We ran r2SCAN ΔSCF on r2SCAN+rVV10 geometries on a Cl atom (bonded to Hf of the surface; accepting an H bond from O) of reacted Si2Cl6 (split into Cl5Si2 (on Hf and O) and Cl (on Hf)) on HfO2(-111) (monoclinic, hydroxylated, 2.3 terminal OH nm⁻² + 2.3 bridging OH nm⁻²) (θ = 0.76 nm⁻²) (remark: its lab check passed, but had no case like this; other products may be lower) and found that its Cl 2p3/2 XPS peak position on a binding-energy scale zeroed at the adsorbate-free surface's vacuum level and calibrated with one measured line is 202.72 eV.
We ran r2SCAN+rVV10 on rescaled PBEsol geometries on a kink in the [011]-oriented step on the (100) surface of nickel in #225 (from the unreconstructed (11 -2 1) vicinal surface, kink spacing 7.3 Å, terrace width 9.0 Å) (remark: this method missed its lab check) and found that its E_kink is 189 meV, its estimated mean kink–kink distance for noninteracting thermal kinks at T = 25 °C is 190 nm, its estimated mean kink–kink distance for noninteracting thermal kinks at T = 200 °C is 13 nm and its estimated mean kink–kink distance for noninteracting thermal kinks at T = 400 °C is 3.4 nm.
We ran hybrid DFT (HSE06) on a chromium-on-silicon substitution in low quartz (silicon(IV) oxide) (charge -1, spin 3/2, about C2 symmetry, nucleus: O with 2 Si at 1.61 to 1.62 Å, 3.76 Å from the atom with the most spin, mean of 2 alike) and found that its ¹⁷O principal hyperfine coupling constant (smallest in magnitude) is -0.15 MHz, its principal component of A(¹⁷O) with the second-largest magnitude is -0.17 MHz, its largest-magnitude principal value of the ¹⁷O hyperfine tensor is -0.75 MHz and its core-polarization contribution to the ¹⁷O isotropic hyperfine coupling constant is 0.00 MHz.
When Zr-substituted InGaZnO4 (R3m, 25% of the Ga sublattice, 3.1×10²¹ cm⁻³) (crystal with separate Ga and Zn layers, neutral dopants in a periodic supercell, undoped r2SCAN lattice parameters, without SOC) is calculated with LAK on r2SCAN geometries (remark: not checked against measurements), the Fermi level position above the CBM (pristine host, same electron density, compensating jellium) is 1.961 eV.
When gallium mononitride in #186 (wurtzite, uniaxial compression along [10-10], all other stress components relaxed) is calculated with DFT (r2SCAN), the stored elastic energy at 0.8% strain in compression is 0.7 meV atom⁻¹, the stored elastic energy at 2% strain in compression is 4.4 meV atom⁻¹, the stored elastic energy at 4% strain in compression is 17.5 meV atom⁻¹, the stored elastic energy at 6% strain in compression is 39.4 meV atom⁻¹, the stored elastic energy at 8% strain in compression is 69.8 meV atom⁻¹ and the stored elastic energy at 10% strain in compression is 108.4 meV atom⁻¹.
We ran rev-vdW-DF2 on loss of one O atom from adsorbed CH3C(O)CHC(CH2)O to the surface, forming CH3CCHC(CH2)O* and O*, on Al-terminated CuAl2(001) (θ phase) and found that its length of the breaking C-O bond in the transition state is 1.98 Å, its ν‡ (magnitude of the imaginary frequency, fixed slab) is 283 cm-1, its total net Bader charge of the adsorbed species in the TS geometry is -3.28 e and its E_ZPE(TS) − E_ZPE(IS) is -0.04 eV.
When the elementary step *SiF3I → *SiF3 + *I on tetragonal-phase MoSi2(110) with mixed Mo/Si termination is calculated with harmonic transition-state theory on rev-vdW-DF2 (remark: this method missed its lab check on barriers; DFT didn't follow the whole path), the log₁₀ of the forward rate constant k_f (s⁻¹) at 200 °C is 11.2, the log₁₀ of the forward rate constant k_f (s⁻¹) at 300 °C is 11.4, the log₁₀ of the forward rate constant k_f (s⁻¹) at 400 °C is 11.6, the log10 of the reverse rate constant in s⁻¹ at 300 °C, per site at unit coverages is -1.3 and the base-10 logarithm of the reactive sticking coefficient at 300 °C is 0.0.
We ran RPBE ΔSCF on r2SCAN+rVV10 geometries on a surface O atom (bonded to 3 Ti; level with the adsorbate-free surface's top heavy atom) beside reacted O2 (turned into HO2 (with H from the slab, on Ti)) on (111) surface of TiN with a full oxygen overlayer where the next nitrogen layer would lie and hydrogen on every third oxygen atom (θ = 1.08 nm⁻²) (remark: its lab check passed, but had no case like this; an idealized termination; other products may be lower) and found that its O 1s binding energy (referenced to the Fermi level, calibrated to one measured line) is 530.48 eV.
When an isolated pair of neutral Ga and Se atoms (lowest electronic state found, classical scattering by the repulsive part of the potential, by centre-of-mass energy) is calculated with scalar-relativistic PBE0 (remark: not checked against measurements), the σ_m at 100 eV is 3.79 Å², the σ_m at 300 eV is 2.38 Å², the σ_m at 1000 eV is 1.35 Å² and the σ_m at 3000 eV is 0.693 Å².
When the gas-phase abstraction Ru(EtCp)(dmpd) + H → Ru(cyclo[C(CHCH3)CHCHCHCH])(dmpd) + H2 (dmpd: 2,4-dimethylpentadienyl) is calculated with transition-state theory with Eckart tunneling on PW6B95-D3(BJ)//ωB97X-D3(BJ) (remark: not checked against measurements), the common logarithm of the high-pressure limiting rate coefficient in cm³ molecule⁻¹ s⁻¹ at 100 °C is -12.8, the common logarithm of the high-pressure limiting rate coefficient in cm³ molecule⁻¹ s⁻¹ at 200 °C is -12.4, the common logarithm of the high-pressure limiting rate coefficient in cm³ molecule⁻¹ s⁻¹ at 300 °C is -12.1 and the common logarithm of the high-pressure limiting rate coefficient in cm³ molecule⁻¹ s⁻¹ at 400 °C is -11.9.
We ran r2SCAN+rVV10 on tricarbonyl(1,3-cyclohexadiene)ruthenium adsorbed on Ru(0001), with a quarter layer of O in hcp hollows (2×2) (coverage 0.99 × 10¹⁴ cm⁻², molecular state) and found that its net charge of the adsorbed species by Bader partitioning is -1.22 e and its adsorption-induced work function change is -1.04 eV.
We ran rev-vdW-DF2 on the reaction Ta(CH3O)5* + H* → Ta(CH3O)4* + CH3OH* on Si-terminated TaSi2(10-12) (remark: this method missed its lab check; the saddle is only one stage's, and another may be higher; DFT didn't follow the whole path) and found that its energy barrier measured from the isolated adsorbed reactants is 1.60 eV.
When a slab model of the antipolar orthorhombic Pbca ZrO2 (100) surface (free-standing, 6 cation layers) (clean surfaces, biaxial strain ε = +3%, indices of the 10.1 × 5.3 × 5.1 Å bulk cell) is calculated with one-shot HSE06 on r2SCAN+rVV10 orbitals and geometries (remark: this method missed its lab check; it may have no barrier to the lower form; only metastable; the k-mesh can miss a band edge), the ionisation energy from the bulk band edge (mean of both faces) is 8.66 eV.
When HfCl4 on H-terminated Si(111), all top-layer Si dangling bonds capped by H (coverage 0.87 × 10¹⁴ cm⁻², molecular state) is calculated with RPBE-D3//r2SCAN+rVV10 (remark: not checked against measurements), the E_ad (negative values indicate attraction to the surface) is -0.38 eV.
We ran PBE0-D3(BJ)//ωB97X-D3(BJ) on gaseous RuF2(OH) (name: difluoro(hydroxo)ruthenium) (remark: not checked against measurements) and found that its IE_v is 10.27 eV, its adiabatic IP is 9.68 eV and its EA_v is 2.01 eV.
We ran a collision-limit estimate on CCSD(T)//PBE0-D3(BJ) on the gas-phase reaction YCl3(py) → YCl3 + pyridine (py: pyridine) (remark: not checked against measurements) and found that its log10 of the upper-bound first-order rate constant (s⁻¹) in the high-pressure limit at 200 °C is -0.2, its log10 of the upper-bound first-order rate constant (s⁻¹) in the high-pressure limit at 300 °C is 2.9 and its log10 of the upper-bound first-order rate constant (s⁻¹) in the high-pressure limit at 400 °C is 5.2.
We ran rev-vdW-DF2//r2SCAN+rVV10 on bis(cyclopentadienyl)dihydridomolybdenum adsorbed on a full inhibitor layer of aniline (bound by aniline + OH* → C6H6N* + H2O; 4.5 per nm²) on amorphous Al2O3 with 7.2 OH per nm² (1.11 nm² cell) (remark: not checked against measurements; one patch of a glass that a learned potential made; the slab has a lower form) and found that its molecular ΔE_ads (negative for binding) is -0.44 eV.
When a 2-atom Au cluster on bare wurtzite ZnO(10-10) (lowest form found, unreacted with the surface) is calculated with HSE06+D3(BJ)//r2SCAN+rVV10 (remark: the same calculation in r2SCAN+rVV10 missed its lab check), the binding energy per atom relative to isolated adatoms (positive = bound) is 0.91 eV, the E_(N−1) + E_1 − E_N (adsorbed clusters and isolated adatom) is 1.82 eV and the cohesive energy per atom of the adsorbed cluster, including its bonding to the surface, vs. free atoms (positive = bound) is 2.33 eV.
We ran LAK on r2SCAN geometries on an In atom (with a share of the trapped electrons; neighbours O at 2.06 and 2.15 Å; H at 1.89 Å; nearest metal In at 2.76 Å; 1.55 Å from the defect) at an O vacancy holding one H (charge -1; as H on metal; the missing O was bonded to 2 In and 2 Zn; nearest metals In at 1.5 Å, In at 2.1 Å, Zn at 2.5 Å, Zn at 2.6 Å and Ga at 3.9 Å) in InGaZnO4 in a low-density amorphous state at 5.24 g/cm³ (remark: such values missed their lab check, which had only other elements; a learned potential made the glass; metals trap two of the electrons, and in HSE06 such forms are almost never as stable as charge +1) and found that its ¹¹⁵In NQCC (C_Q) is -309 MHz and its quadrupolar asymmetry parameter η_Q is 0.27.
We ran r2SCAN on HSE06 geometries on a nitrogen-on-silicon antisite defect in beta-trisilicon tetranitride in #176 (charge +2, spin 1/2, about Cs symmetry, nucleus: N with 3 Si at 1.72 to 1.73 Å, 2.8 Å from the atom with the most spin, mean of 2 alike) and found that its ¹⁴N nuclear quadrupole coupling constant is -2.19 MHz and its Voronoi spin population of the atom is 0.018 electrons.
When an O atom (bonded to 2 In and 1 Ga at 1.85 to 2.24 Å) in amorphous phase of In-Ga-Zn-O with 2:1:1 cation stoichiometry (pristine structure from quench run 6) is calculated with HSE06 on r2SCAN geometries (remark: such values missed their lab check; a learned potential made the glass), the ¹⁷O quadrupole coupling C_Q (eQV_zz/h) is 3.98 MHz.
We ran ωB97X-D3(BJ) on gaseous As2⁺ (doublet, cation of: diarsenic) and found that its E_ZPE is 0.027 eV and its harmonic vibrational frequency is 442 cm-1.
We ran r2SCAN+rVV10 on one Cs atom on free-standing pristine monolayer 1H-WSe2 (where it lands) and found that its Bader charge on the Cs atom is 0.89 e and its shortest cesium–selenium distance is 3.51 Å.
When V_O near the Al2O3/4H-SiC(0001) interface (5.4 Å into the amorphous Al2O3 from interface 1, the Si face, (0001), of 4H-SiC against Al2O3, at a site bonded to 3 Al, Fermi level at the VBM of 4H-SiC, against O2 molecules) is calculated with HISS (remark: one site in one model; includes a wider rearrangement of the stack; a lower structure may be missing; not checked against measurements), the formation energy for a defect charge of +2 is 5.60 eV.
We ran transition-state theory on r2SCAN+rVV10 on the reaction MoCl5 → MoCl4* + Cl* at a full inhibitor layer of ethanol (bound by EtOH + OH* → C2H5O* + H2O; 4.7 per nm²) on amorphous Ta2O5 film surface with an areal OH density of 4.7/nm² (lateral cell area 1.27 nm², under 10 Pa of gas) (remark: not checked against measurements; an unconfirmed saddle; one patch of a glass that a learned potential made; the slab has a lower form; with estimated vibrations) and found that its log10 of the pre-exponential factor for the reaction from the adsorbed state in s⁻¹ at 400 °C is 12.8 and its lg(k/s⁻¹) for the reaction starting from the adsorbed state, 400 °C is 10.9.
When a vacuum-separated Hf0.5Zr0.5O2 (110) slab containing 16 cation layers and constructed from the monoclinic structure (space group P21/c) (alternating Hf/Zr atomic layers, clean surfaces) is calculated with one-shot HSE06 on r2SCAN+rVV10 orbitals and geometries (remark: not checked against measurements; the k-mesh can miss a band edge), the IE (higher-E_vac face) is 6.72 eV, the lower of the two faces' vacuum levels minus the valence band edge energy is 6.55 eV, the electron affinity referenced to the higher of the slab's two vacuum levels is 1.61 eV, the electron affinity χ at the face with the lower vacuum level is 1.45 eV and the calculated band gap E_g (counting any surface states) is 5.10 eV.
We ran r2SCAN on HSE06 geometries on an aluminum-on-silicon substitution in disilicon dinitride oxide in #36 (charge +1, spin 1, about C1 symmetry, nucleus: Si with 1 O at 1.61 Å and 3 N at 1.70 to 1.76 Å, 1.76 Å from the atom with the most spin) and found that its Voronoi spin population of the atom is -0.009 electrons.
We ran ωB97M-V//ωB97X-D3(BJ) on the gas-phase dissociation SnHI2⁺ → SnHI⁺ + I (remark: not checked against measurements) and found that its reaction energy for dissociation at 0 K is 2.36 eV.
We ran r2SCAN+rVV10 on hexafluoroacetylacetone (enol) adsorbed on 4H-SiC(0001), with one H on each top Si atom (coverage 1.02 × 10¹⁴ cm⁻², molecular state) and found that its deformation energy of the substrate is 0.00 eV, its adsorbate contribution to the deformation energy is 0.01 eV, its ΔE_int of the deformed adsorbate and slab is -0.44 eV and its nonlocal vdW term of the adsorption energy is -0.37 eV.
We ran hybrid DFT (HSE06) on Mg/Ti co-substituted wurtzite GaN with cation-site fractions of 25% Mg and 25% Ti (no applied stress, one SQS realization with cell contents Ga24Mg12Ti12N48, uniformly poled (one domain)) (remark: not checked against measurements) and found that its stiffness tensor element c11 is 286 GPa, its stiffness tensor element c12 is 129 GPa, its stiffness tensor element c13 is 113 GPa, its stiffness tensor element c33 is 251 GPa and its stiffness tensor element c44 is 81 GPa.
When Mg-doped wurtzite ZnO with Mg on 50% of cation sites ((0001) layer biaxially strained by +3%, one Zn24Mg24O48 quasirandom cell, no configurational averaging) is calculated with r2SCAN+rVV10, the mean Z* of Zn normal to the c axis is 2.01 e, the mean Z*_∥(Zn), parallel to c is 2.04 e, the mean Z* of Mg normal to the c axis is 1.87 e, the mean Z*_∥(Mg), parallel to c is 2.02 e, the mean Z* of O normal to the c axis is -1.94 e and the mean Z*_∥(O), parallel to c is -2.03 e.
We ran optB88-vdW//rev-vdW-DF2 on the dissociation of adsorbed PH2 into adsorbed PH and H on Rh(111) (remark: the same calculation in rev-vdW-DF2 missed its lab check; the saddle is mainly another motion than the bond's breaking) and found that its energy barrier for the surface reaction from the adsorbed initial state is 0.12 eV.